Calculated properties

Calculations on the reaction [C4H9S]* + Ru(tmm)(CO)3 → [C4H9S]Ru(tmm)(CO)2* + CO (Ru(tmm)(CO)3 = tricarbonyl(trimethylenemethane)ruthenium) at a full inhibitor layer of butanethiol (bound by BuSH → C4H9S* + ½ H2; 5.0 per nm²) on (2×1)-O/Mo(110) with 1/2 ML of O at 3-fold sites (1.82 nm² of surface per supercell) with optB88-vdW//r2SCAN+rVV10 (remark: not checked against measurements; from a constrained structure, not a true saddle) yield a transition-state energy (relative to the separated reactants) of 2.44 eV and an activation barrier (from the adsorbed state) of 3.18 eV. With optB88-vdW//r2SCAN+rVV10, we obtain for the reaction [C6H6N]* + Ru(chd)(CO)3 → [C6H6N]Ru(chd)(CO)2* + CO (Ru(chd)(CO)3 = tricarbonyl(1,3-cyclohexadiene)ruthenium) at a full inhibitor layer of aniline (bound by aniline → C6H6N* + ½ H2; 4.5 per nm²), less one molecule per cell, on clean TiN(100) (1.78 nm² of surface per supercell) (remark: not checked against measurements; a spectator ligand has slipped on or left its metal; an unconfirmed saddle) a transition-state energy (relative to the separated reactants) of 1.60 eV and an activation barrier (from the adsorbed state) of 2.36 eV. With ωB97M-V//r2SCAN+rVV10, we obtain for the reaction [C4H9S]* + HfCp(OMe)3 → OMe* + [C4H9S]Hf(C5H5)(OMe)2 (HfCp(OMe)3 = (cyclopentadienyl)trimethoxohafnium) at a full inhibitor layer of butanethiol (bound by BuSH + OH* → C4H9S* + H2O; 3.3 per nm²) on amorphous HfO$_2$ surface bearing 6.7 OH groups per nm² (1.19 nm² of surface per supercell) (remark: not checked against measurements; from a constrained structure, not a true saddle; one patch of a glass that a learned potential made) a transition-state energy (relative to the separated reactants) of -0.82 eV and an activation barrier (from the adsorbed state) of 0.02 eV. With optB88-vdW//r2SCAN+rVV10, we obtain for the reaction O-H* + Hf(NMe2)4 → O-Hf(NMe2)3* + HNMe2 (Hf(NMe2)4 = tetrakis(dimethylamido)hafnium) at a full inhibitor layer of bis(dimethylamino)dimethylsilane (bound by SiMe2(NMe2)2 + H* → SiC4H12N* + C2H7N; 2.0 per nm²), less one molecule per cell, on amorphous MoO$_3$ with an OH density of 4.1 nm⁻², as a model of native Mo oxide (1.46 nm² of surface per supercell) (remark: not checked against measurements; from a constrained structure, not a true saddle; its electronic state is in doubt; one patch of a glass that a learned potential made) a transition-state energy (relative to the separated reactants) of -1.85 eV and an activation barrier (from the adsorbed state) of 0.28 eV. Calculations on the reaction Mo(CO)6 → Mo(CO)5* + CO at a full inhibitor layer of octylphosphonic acid (bound by OctPO3H2 + OH* → PC8H18O3* + H2O; 4.1 per nm²) on amorphous SiO$_2$ surface bearing 4.1 OH groups per nm² (1.45 nm² of surface per supercell) with ωB97M-V//r2SCAN+rVV10 (remark: not checked against measurements; from a constrained structure, not a true saddle; one patch of a glass that a learned potential made; the slab has a lower form) yield a transition-state energy (relative to the separated reactants) of 5.40 eV, an activation barrier (from the adsorbed state) of 5.96 eV and a shift of the transition-state energy by the inhibitor (inhibited less uninhibited surface, each at its best site) of 5.18 eV. Calculations on the reaction [C6H6N]* + HfCp2Cl2 → Cl* + [C6H6N]Hf(C5H5)2Cl* (HfCp2Cl2 = dichlorobis(cyclopentadienyl)hafnium) at a full inhibitor layer of aniline (bound by aniline → C6H6N* + ½ H2; 2.7 per nm²), less one molecule per cell, on bare W(110) (1.48 nm² cell) with r2SCAN+rVV10 (remark: not checked against measurements; from a constrained structure, not a true saddle) yield a transition-state energy (relative to the separated reactants) of 0.18 eV and an activation barrier (from the adsorbed state) of 1.70 eV. Calculations on the reaction Ru(EtCp)(dmpd) → Ru(EtCp)* + dmpd* (Ru(EtCp)(dmpd) = (2,4-dimethylpentadienyl)(ethylcyclopentadienyl)ruthenium) on bare cubic TaN(100), distorted (1.54 nm² of surface per supercell) with rev-vdW-DF2//r2SCAN+rVV10 (remark: r2SCAN+rVV10 missed its lab check on barriers; a higher saddle may lie on the way; a structure isn't fully relaxed; an unconfirmed saddle; its electronic state is in doubt; the ideal slab's distortion is peculiar to this cell) yield a transition-state energy (relative to the separated reactants) of -1.14 eV. Calculations on the reaction Si(OH)(OtBu)3 → C12H27O4Si* + H* (by O-H scission; Si(OH)(OtBu)3 = tris(tert-butoxy)(hydroxy)silane) at a full inhibitor layer of butanethiol (bound by BuSH → C4H9S* + ½ H2; 6.1 per nm²), less one molecule per cell, on bare Cu(111) surface (1.48 nm² of surface per supercell) with r2SCAN+rVV10 (remark: not checked against measurements; a surface atom is drawn up, over an unknown barrier; from a constrained structure, not a true saddle; the inhibitors move aside, over an unknown barrier) yield a transition-state energy (relative to the separated reactants) of 3.12 eV, an activation barrier (from the adsorbed state) of 3.75 eV and a shift of the transition-state energy by the inhibitor (inhibited less uninhibited surface, each at its best site) of 3.54 eV. Calculations on the reaction [C4H9O3P]H* + MoO2Cl2 → [C4H9O3P]MoOCl2(OH)* at a full inhibitor layer of butylphosphonic acid (bound by BuPO3H2 → PC4H10O3* + H*; 2.8 per nm²) on wurtzite CoO(0001) with 5.7 bridging OH per nm² (a model of native cobalt oxide) (1.40 nm² of surface per supercell) with optB88-vdW//r2SCAN+rVV10 (remark: not checked against measurements; this method nearly closes the oxide's gap) yield a transition-state energy (relative to the separated reactants) of -1.10 eV and an activation barrier (from the adsorbed state) of 0.15 eV. With r2SCAN+rVV10, we obtain for the reaction O-H* + WOCl4 → O-WOCl3* + HCl at a full inhibitor layer of aniline (bound by aniline + OH* → C6H6N* + H2O; 4.5 per nm²), less one molecule per cell, on amorphous Al$_2$O$_3$ surface bearing 7.2 OH groups per nm² (1.11 nm² of surface per supercell) (remark: not checked against measurements; from a constrained structure, not a true saddle; one patch of a glass that a learned potential made; the slab has a lower form; the true top may be higher) a transition-state energy (relative to the separated reactants) of 1.31 eV, an activation barrier (from the adsorbed state) of 2.06 eV and a shift of the transition-state energy by the inhibitor (inhibited less uninhibited surface, each at its best site) of 2.68 eV. With optB88-vdW//r2SCAN+rVV10, we obtain for the reaction Hf(NMe2)4 → Hf(NMe2)3* + NMe2* (Hf(NMe2)4 = tetrakis(dimethylamido)hafnium) at a full inhibitor layer of butanal (bound by butanal → C4H7O* + ½ H2; 6.1 per nm²), less one molecule per cell, on bare Co(0001) surface (1.47 nm² of surface per supercell) (remark: not checked against measurements; a structure isn't fully relaxed; from a constrained structure, not a true saddle; the reference layer relaxed to a lower form) a transition-state energy (relative to the separated reactants) of 2.96 eV and an activation barrier (from the adsorbed state) of 3.81 eV. With optB88-vdW//r2SCAN+rVV10, we obtain for the reaction [C5H7O2]* + Ru(tmm)(CO)3 → [C5H7O2]Ru(tmm)(CO)2* + CO (Ru(tmm)(CO)3 = tricarbonyl(trimethylenemethane)ruthenium) at a full inhibitor layer of acetylacetone (enol) (bound by Hacac + OH* → C5H7O2* + H2O; 2.5 per nm²), less one molecule per cell, on disordered RuO2 layer on Ru(0001), with 3.8 OH per nm² (a model of ruthenium's native oxide) (1.57 nm² cell) (remark: not checked against measurements; a structure isn't fully relaxed; from a constrained structure, not a true saddle; its electronic state is in doubt; one patch of a glass that a learned potential made; the true top may be higher) a transition-state energy (relative to the separated reactants) of 1.62 eV. Calculations on the reaction N-H* + Ru(EtCp)2 → N-Ru(EtCp)* + EtCpH (Ru(EtCp)2 = bis(ethylcyclopentadienyl)ruthenium) at a full inhibitor layer of octylphosphonic acid (bound by OctPO3H2 + NH2* → PC8H18O3* + NH3; 4.3 per nm²) on NH$_2$/NH-terminated amorphous Si$_3$N$_4$ (4.3 NH$_2$/nm², 4.3 NH/nm²) (1.16 nm² of surface per supercell) with optB88-vdW//r2SCAN+rVV10 (remark: not checked against measurements; from a constrained structure, not a true saddle; its edge-sharing tetrahedra may be unusually reactive; one patch of a glass that a learned potential made; other bonds change too; the slab has a lower form) yield a transition-state energy (relative to the separated reactants) of 7.63 eV, an activation barrier (from the adsorbed state) of 8.45 eV and a shift of the transition-state energy by the inhibitor (inhibited less uninhibited surface, each at its best site) of 6.33 eV. With rev-vdW-DF2//r2SCAN+rVV10, we obtain for the reaction MoO2Cl2 → MoO2Cl* + Cl* at a full inhibitor layer of butanethiol (bound by BuSH → C4H9S* + H*; 4.4 per nm²), less one molecule per cell, on pristine NiSi(010) in the Pnma setting, where b is the smallest lattice parameter (1.13 nm² of surface per supercell) (remark: not checked against measurements; from a constrained structure, not a true saddle; the reference layer relaxed to a lower form; the slab has a lower form; the top may be a constrained point on the way into the layer) a transition-state energy (relative to the separated reactants) of -0.36 eV and a shift of the transition-state energy by the inhibitor (inhibited less uninhibited surface, each at its best site) of 1.40 eV. With r2SCAN+rVV10, we obtain for the reaction O-H* + MoCl5 → O-MoCl4* + HCl on silicon (100)-(2×1) surface in which every dimer carries one OH group and one hydrogen atom (OH always on the same side of the row) (1.18 nm² of surface per supercell) (remark: this method missed its lab check on barriers; other bonds change too) a transition-state energy (relative to the separated reactants) of -0.88 eV. With rev-vdW-DF2//r2SCAN+rVV10, we obtain for the reaction [C4H9S]* + AlH3(NMe3) → H* + [C4H9S]AlH2(NMe3) (AlH3(NMe3) = trihydrido(trimethylamine)aluminium) at a full inhibitor layer of butanethiol (bound by BuSH → C4H9S* + ½ H2; 5.7 per nm²) on bare Ru(0001) surface (1.57 nm² of surface per supercell) (remark: not checked against measurements; from a constrained structure, not a true saddle; other bonds change too; the top may be a constrained point on the way into the layer) a transition-state energy (relative to the separated reactants) of 2.23 eV. Calculations on the reaction Ru(PhEt)(Et-chd) → C16H21Ru* + H* (by C-H scission, with further changes of bonds; Ru(PhEt)(Et-chd) = (1-ethyl-1,4-cyclohexadiene)(ethylbenzene)ruthenium) on bare C54 TiSi$_2$(001) surface (1.57 nm² of surface per supercell) with RPBE//r2SCAN+rVV10 (remark: r2SCAN+rVV10 missed its lab check on barriers; a lower path may exist; crowded by its periodic images; other bonds change too; the slab has a lower form) yield a transition-state energy (relative to the separated reactants) of 0.00 eV.